DFT results

HSE06 on r2SCAN+rVV10 geometries predicts that antipolar orthorhombic (Pbca) ZrO2 with Ga on 12.5% of the cation sites and compensating vacancies on 3.12% of the O sites (clamped to the polar phase's (001) plane at +2% biaxial strain, in its own lowest orientation, one quasi-random Zr28Ga4O62 cell) (remark: not checked against measurements) has an energy difference with respect to the film in the monoclinic phase of 107.4 meV per formula unit. DFT-r2SCAN gives aluminum-doped ZrO2, antipolar orthorhombic phase (Pbca), 12.5% of cation sites doped, 3.12% of oxygen sites vacant as compensation (Zr28Al4O62 SQS supercell, one configuration, matched to the polar phase's (001) plane at +2% biaxial strain, own lowest-energy orientation) (remark: not checked against measurements) an energy difference with respect to the film in the monoclinic phase of 108.8 meV per formula unit.